{"formula": "a-Si3N4 with NH2 and NH (reconstructed) + 0.9 HCl nm⁻²", "case": "recoil ejection of Cl from the surface, Cl atom 0.42 Å below the topmost atom, with 1 Cl-Si bond to the surface, recoil along the outward surface normal, 1.16 nm² cell, 0 K", "xc": "HSE06 on r2SCAN geometries", "remark": "not checked against measurements; a learned potential made the glass", "E_removal (neutral Cl to infinite separation, unrelaxed) [eV]": 4.99}
{"formula": "reaction Ti(Cp)* → Ti* + (Cp)* on Si/Ti-terminated Ti5Si3(0001)", "xc": "r2SCAN+rVV10//rev-vdW-DF2", "remark": "the same calculation in rev-vdW-DF2 missed its lab check; run without spin, with rev-vdW-DF2's change with spin added", "activation barrier relative to the adsorbed reactant [eV]": 1.46}
{"formula": "amorphous Ga-Zn oxide (Ga:Zn = 1:1)", "case": "metal with the most spin at an O vacancy (charge +1)", "xc": "HSE06 on r2SCAN geometries", "remark": "not checked against measurements; a learned potential made the glass; this method's Ga and In couplings were 30 to 70% too small in two measured radicals; the isotropic part lacks core polarization; such forms are almost never the stable ones; some sites may ionize in a larger cell; some sites aren't minima in HSE06", "mean isotropic ⁶⁹Ga hyperfine coupling constant over 28 sites where that is Ga [MHz]": 2104, "lowest ⁶⁹Ga Fermi-contact hyperfine coupling across 28 sites where that is Ga [MHz]": 836, "maximum isotropic hyperfine coupling constant of ⁶⁹Ga over 28 sites where that is Ga [MHz]": 4338, "scatter (1σ) of the isotropic ⁶⁹Ga hyperfine coupling over 28 sites where that is Ga [MHz]": 907}
{"formula": "4H-SiC", "case": "substitutional S impurity at the C site complexed with a substitutional vanadium impurity at the Si site, 4H polytype, charge +1, spin 1, on the quasi-cubic site of C and the quasi-cubic site of Si, about C3v symmetry, nucleus: C with 3 Si at 1.84 to 1.85 Å and 1 V at 1.98 Å, 1.98 Å from the atom with the most spin, mean of 3 alike", "xc": "HSE", "A_iso(¹³C) [MHz]": -10.7, "dipolar part of the ¹³C hyperfine interaction, (A∥ − A_iso)/2 [MHz]": 1.55, "Voronoi spin population of the atom [electrons]": 0.001, "l = 0 projected spin population in the atom's PAW sphere [electrons]": -0.003, "PAW-sphere p spin population of the atom [electrons]": -0.015}
{"formula": "orthorhombic Ta3N5", "case": "substitutional K impurity at the Ta site, site 8f (6 × N, mean bond length 2.09 Å)", "xc": "HSE", "shortest K–N bond length, q = +4 [Å]": 2.53, "K dopant offset from the lattice site at q = +4 [Å]": 1.65, "shortest K–N bond length, q = +2 [Å]": 2.43, "K dopant offset from the lattice site at q = +2 [Å]": 2.14, "shortest K–N bond length, q = -2 [Å]": 2.39, "K dopant offset from the lattice site at q = -2 [Å]": 0.75}
{"formula": "otherwise unpassivated Si(001)-(2×1)", "case": "reaction F* + H* → HF(g) (recombinative desorption) at facing atoms of two dimer rows (Si-F and Si-H), periodic surface cell, 2.36 nm²", "xc": "r2SCAN+rVV10", "remark": "not checked against measurements; a state with two lone dangling bonds may have a lower, spin-polarized form", "reaction energy ΔE_r to the isolated products [eV]": 2.93, "reaction energy to the adsorbed products, before desorption [eV]": 2.58, "desorption energy E_des (gaseous product) [eV]": 0.35}
{"formula": "gaseous Al(OiPr)", "case": "name: isopropoxoaluminium", "xc": "binary-encounter-Bethe (BEB) theory on G0W0 levels//ωB97X-D3(BJ)", "remark": "not checked against measurements", "total EI cross section (70 eV) [Å²]": 13.9, "total EI cross section (100 eV) [Å²]": 13.3, "total EI cross section (200 eV) [Å²]": 10.4, "total EI cross section (500 eV) [Å²]": 6.04, "total EI cross section (1000 eV) [Å²]": 3.64}
{"formula": "gas-phase ligand exchange Al(CH3CH(CH3)O)(CH3)2 + GeH4 → AlH(CH3)2 + GeH3OCH(CH3)2", "xc": "PW6B95-D3(BJ)//ωB97X-D3(BJ)", "remark": "not checked against measurements; the saddle lies below the separated products", "activation enthalpy at 298 K relative to the separated reactants on the singlet surface [kJ mol⁻¹]": 37.9}